DFT results

GGA-PBEsol predicts that In3GaTe4 (I422, tetragonal) has a formation energy of -0.21 eV/atom.
DFT-LDA gives Sb3N5 (Imm2, orthorhombic) (remark: doubtful: it relaxed to a cell whose proportions differ from the given one's by over 8%) a formation energy of 0.57 eV/atom.
DFT-LDA gives WSeTe (P63mc) (remark: doubtful: it includes the strain energy of another functional's geometry) a formation energy of -0.33 eV/atom.
MACE-MPA-0+D3(BJ) (machine-learned potential) predicts that GeTiO4 (P312, trigonal) has a formation energy of -2.41 eV/atom.
TPSS gives ferroelectric lithium metatantalate (R3c, rhombohedral) (remark: doubtful: it includes the strain energy of another functional's geometry) a formation energy of -2.71 eV/atom. Experiment gives it a formation enthalpy of -1419.2 kJ/mol (hexagonal, 298 K).
SevenNet-0 (machine-learned potential) gives InGaAl2O6 (R3, rhombohedral) a formation energy of -2.33 eV/atom.
GGA-PBE predicts that NbMoN2 (Pmm2, orthorhombic) has a formation energy of -0.76 eV/atom.
WC gives HfSnTi2O8 (P2) (remark: doubtful: it includes the strain energy of another functional's geometry) a formation energy of -2.85 eV/atom.
rev-vdW-DF2 gives Ba2Bi2Se5 (P-3m1, trigonal) a formation energy of -1.10 eV/atom.
LAK predicts that MnBO3 (R-3, rhombohedral) (remark: doubtful: it includes the strain energy of another functional's geometry) has a formation energy of -2.36 eV/atom.
PET-OMAD-S (machine-learned potential) gives Ag6PAs (P-6m2, hexagonal) a formation energy of 0.15 eV/atom.
DFT-LDA predicts that BaSrHfTiO6 (F-43m, cubic) has a formation energy of -3.76 eV/atom.
DFT-LDA predicts that Zr2TiPtSi4 (Pm, monoclinic) (remark: doubtful: it includes the strain energy of another functional's geometry) has a formation energy of -0.70 eV/atom.
PET-OMAD-S (machine-learned potential) gives AuAlTe2 (R-3m) a formation energy of -0.14 eV/atom.
r²SCAN predicts that ZrNb3O8 (Cmmm, orthorhombic) has a formation energy of -2.94 eV/atom.
GGA-PBEsol predicts that SnGe7Si4 (P3m1, trigonal) has a formation energy of 0.07 eV/atom.